With r²SCAN, we obtain for Mg<sub>2</sub>LaBiO<sub>6</sub> (R3) (R3 site ordering, fraction of unlike pairs = 100%) an atomic volume of 13 Å3/atom.
With r²SCAN, we obtain for Ca<sub>4</sub>Co<sub>3</sub>Ir<sub>3</sub>Pb<sub>2</sub> (R-3m) ((0001) in-plane biaxial strain of +3%) a density of states within about 0.4 eV of the Fermi energy of 0.670 states/eV per atom, a spin polarisation in the vicinity of the Fermi level of -22.01 %, a maximum site-projected spin moment of 1.886 μB, a ΔE vs. the undeformed cell of 17.98 meV/atom and an average in-plane stress (σ<sub>xx</sub> + σ<sub>yy</sub>)/2 (tensile > 0) of 4.688 GPa.
Calculations on CuInSi<sub>2</sub>O<sub>6</sub> (R3) ((0001) in-plane biaxial strain of +0.5%) with HSE06 (remark: doubtful) yield a harmonic average of the effective mass of holes over crystal directions of 3.751 m₀.
With PET-OMAD-S (machine-learned potential), we obtain for Pb<sub>5</sub>HgSeTe<sub>5</sub> (P3m1) a formation enthalpy of -0.3 eV/atom.
With r²SCAN, we obtain for CSi7 (P-4m2) (+3% uniaxial strain along [110]) a mean lateral strain ε<sub>lat</sub> of -0.729 %.
Calculations on Ba<sub>3</sub>Cr<sub>2</sub>O<sub>8</sub> (R-3m) (+2.25% equibiaxial strain in (10-10), other strain components zero) with HSE06 yield a maximum site-projected spin moment of 0.773 μB.
With PBEsol+DMFT, we obtain for Al<sub>4</sub>W<sub>2</sub>Mo<sub>3</sub> (P-3m1) a highest long-lived on-site d-electron moment in the paramagnetic (PM) phase of 0.398 μB, a largest equal-time local magnetic moment of any d shell of 1.813 μB and a m*/m<sub>band</sub> of 1.116.
With vdW-DF3-opt2, we obtain for Pd5PbP (P4/mmm) a theoretical VBM–CBM gap of 0.0 eV.
Calculations on Tl<sub>6</sub>WO<sub>12</sub> (R-3) (applied [11-20]–[0001] shear of +2.25%) with r²SCAN yield an average nearest-neighbor distance of 2.056 Å, a shortest O nearest-neighbour distance of 1.926 Å and a maximum first-shell O–neighbour separation r<sub>max</sub> of 2.415 Å.
With SevenNet-0 (machine-learned potential), we obtain for CoCuInSb (P2/m) a lowest q = 0 optical phonon frequency ν<sub>opt</sub> (minus sign if imaginary) of 43.03 1/cm.
With r²SCANh, we obtain for MgBeZn<sub>4</sub>S<sub>6</sub> (Cm) a theoretical VBM–CBM gap of 3.9 eV.
With LAK, we obtain for Cs<sub>4</sub>CdAs<sub>2</sub> (R-3m) (remark: doubtful: it includes the strain energy of another functional's geometry) a formation enthalpy of -0.5 eV/atom.
With r²SCAN, we obtain for SrYAuS<sub>3</sub> (C2/m) an atomic volume of 23 Å3/atom.
Calculations on COS (R3m) with r²SCAN+D3(BJ) (remark: doubtful) yield a unit-cell edge length a of 6.084 Å. When it is measured, a = 6.21, c = 5.87 Å (F0_2, below 135 K).
With HSE06, we obtain for Ru<sub>4</sub>Rh<sub>2</sub>NiAl<sub>7</sub> (C2/m) (at p = 3 GPa) an atomic volume of 13 Å3/atom.
Calculations on BaSrCdLaTe<sub>4</sub> (Imma) (Imma site ordering, fraction of unlike pairs = 50%) with r²SCAN yield an atomic volume of 36 Å3/atom.
Calculations on ScZn<sub>3</sub>AlO<sub>6</sub> (R3m) (at p = 4.5 GPa) with r²SCAN yield a theoretical minimum direct band gap of 2.665 eV.
With MACE-MPA-0+D3(BJ) (machine-learned potential), we obtain for NS<sub>2</sub> (P4<sub>2</sub>nm) (at p = 4 GPa) an atomic volume of 17 Å3/atom.
With rev-vdW-DF2, we obtain for Ru<sub>2</sub>O<sub>2</sub>I<sub>3</sub>Br (C2) an atomic volume of 23 Å3/atom.
With SevenNet-0 (machine-learned potential), we obtain for Y3C2 (R-3m) (+0.8% biaxial strain in the (11-20) plane) a ΔE vs. the undeformed cell of 1.058 meV/atom and an average in-plane stress (σ<sub>xx</sub> + σ<sub>yy</sub>)/2 (tensile > 0) of 1.005 GPa.
Calculations on SrCa<sub>4</sub>Mg (P4/mmm) with MACE-MPA-0 (machine-learned potential) yield a bulk modulus K of 19 GPa.
With SCAN, we obtain for Fe2Si (P-62m) a density of states within about 0.2 eV of the Fermi energy of 0.395 states/eV per atom, a spin polarisation in the vicinity of the Fermi level of -66.30 % and a maximum site-projected spin moment of 2.536 μB.
Calculations on Rb<sub>2</sub>LiAuH<sub>6</sub> (I4/mmm) (-0.5% axial strain in the [100] direction) with PBEsol yield a ΔE vs. the undeformed cell of 0.060 meV/atom and a uniaxial stress σ (positive in tension) of -0.146 GPa.
Calculations on VIr<sub>4</sub>Co<sub>3</sub> (I4/mmm) with PBEsol+SOC yield a density of states within about 0.2 eV of the Fermi energy of 1.131 states/eV per atom, a maximum site-projected spin moment of 1.368 μB and a max. abs. orbital moment on a single atom of 0.069 μB.